First-principles data

With DFT (PBEsol), we obtain for tetragonal La2AlO2 (space group I4/mmm, No. 139) a density of states within about 0.2 eV of the Fermi level of 0.991 states/eV per atom. With MACE-MPA-0 (machine-learned potential), we obtain for tetragonal GaAl4P5 (space group I-4m2, No. 119) a bulk modulus of 93 GPa. Calculations on CuAg2Se (space group C2/m) with DFT (r2SCAN) yield an energy of formation of -0.03 eV/atom. Calculations on orthorhombic Fe5Co6In (space group Immm, No. 71) (-0.8% biaxial strain parallel to (001)) with HISS yield a density of states within about 0.4 eV of the Fermi level of 0.154 states/eV per atom, a spin polarisation near the Fermi level of 37.91 % and a largest spin moment on one atom of 3.326 μB. With DFT (r2SCAN), we obtain for tetragonal Nb2Si3C5 (space group I-4m2, No. 119) (-2.4% biaxial strain parallel to (001)) a density of states within about 0.2 eV of the Fermi level of 0.249 states/eV per atom, an energy relative to the unstrained cell of 16.04 meV/atom and a mean in-plane stress, positive in tension of -9.091 GPa. Calculations on rhombohedral Co3Ni4 (space group R3, No. 146) with MEAM (force field) yield a shear modulus (Hill average) of 88.88 GPa, a Young's modulus (Hill average) of 232.3 GPa, an elastic constant C11 of 333.5 GPa, an elastic constant C12 of 143.5 GPa, an elastic constant C13 of 125.7 GPa and an elastic constant C33 of 349.6 GPa. Calculations on triclinic GaAlBAs2P (space group P1, No. 1) (P1 atomic arrangement with 56% mixed pairs) with DFT (r2SCAN) (remark: doubtful) yield a mean electron mass of 0.40 m_e. Calculations on tetragonal CeMnNiGe2 (space group I-4m2, No. 119) with MS-PBEl (remark: doubtful) yield an energy of formation of -0.61 eV/atom. Calculations on RbGdSeS (space group P2/m) with r²SCAN0 yield a calculated band gap of 3.52 eV. Calculations on tetragonal HfZrO4 (space group P-4m2, No. 115) (+1.2% biaxial strain parallel to (001)) with DFT (PBEsol) yield a lowest optical phonon at the zone centre (negative if imaginary) of 65.68 cm⁻¹, a mean electronic relative permittivity of 5.381, a long-wavelength refractive index (mean over directions) of 2.320 and a birefringence (extraordinary less ordinary index) of -0.144. Calculations on rhombohedral Sb4Se3Te3 (space group R-3m, No. 166) with r²SCANh yield a calculated smallest direct gap of 0.314 eV. With DFT (PBEsol), we obtain for tetragonal V2ReAl (space group P42/mmc, No. 131) (remark: doubtful: two programs disagree under PBEsol) a refractive index at 589 nm of 3.803, an extinction coefficient at 589 nm of 3.428 and an extinction coefficient at 193 nm of 1.900.